Simulation summary

HSE predicts that Bi_Ge or Bi_Si at the Si₀.₇₅Ge₀.₂₅/Si(110) interface (1.19×10¹⁴ per cm²) (remark: the alloy is an ordered stand-in) has an energy relative to the main interface site (in place of Si, in the interior of Si) of 0.02 eV, an energy relative to the main interface site (in place of Si, in the first atomic layer of Si) of 0.01 eV, an energy relative to the main interface site (in place of Ge, in the second atomic layer of Si0.75Ge0.25) of 0.00 eV and an energy relative to the main interface site (in place of Ge, in the interior of Si0.75Ge0.25) of 0.01 eV. r²SCAN with HSE06's opening gives a-SiO₂/largely crystalline HfO₂ with a dipole layer of mixed oxide, 50% Rb plus 50% Tb (remark: a learned potential made the glass; 4f levels left out) a calculated slab gap of 4.547 eV. r²SCAN+rVV10 predicts that Fm-3m SrTe(100) on F-43m AlAs(110) has a work of separation of 0.34 J/m², a shortest distance across of 2.80 Å and an interface dipole of -1.02 eV. r²SCAN+rVV10 predicts that CaZrO₃(010) on a MoN(101̄0) substrate (remark: it rests on a soft mode; this method missed its lab check) has a static permittivity of the film along the normal of 47.7. r²SCAN with HSE06 band edges gives Ta₂B on an InGaAs₂(001) substrate (remark: this method failed its lab check) an electron barrier of -0.02 eV and a hole barrier of 0.54 eV. r²SCAN+rVV10 predicts that HoTe(100) on an Y₃Al₅O₁₂(100) substrate has a shortest distance across of 2.07 Å and an interface dipole of 0.54 eV. r²SCAN+rVV10 predicts that a Co(0001)/Ta₂O₅(100) (B-type pentoxide structure) stack (remark: this method failed a lab check: a work of adhesion's change between two substrates) has a work of separation of 1.22 J/m², a work of adhesion (at most twice the metal's surface energy) of 1.22 J/m² and a contact angle of 121 degrees. r²SCAN predicts that amorphous Ho0.6Ta0.4O1.9 on GaN (remark: a learned potential made the glass) has an insulator density of 8.326 g/cm³ and an insulator's optical permittivity of 3.987. r²SCAN predicts that Al-doped PdSi(001)/Si(111) interface (Al on Si site) (1.3×10¹⁴ per cm²) (remark: an idealized interface; this method failed its lab check) has a segregation energy (from the interior of Si) of -2.00 eV, a segregation energy (from the interior of PdSi) of -0.14 eV, a partition energy (inside PdSi less inside Si) of -1.86 eV and a shift of the electron barrier (doped less clean) of 0.03 eV. r²SCAN predicts that crystalline HfC on HfO₂ (remark: a learned potential made the glass; this method failed its lab check) has an effective work function of 4.539 eV. r²SCAN+rVV10 predicts that CuAl(112̄) on a ZnCN₂(110) substrate has a shortest distance across of 1.96 Å and an interface dipole of -0.01 eV. r²SCAN predicts that Ni₃Si on a Ge(110) substrate has an interface energy of 0.72 J/m².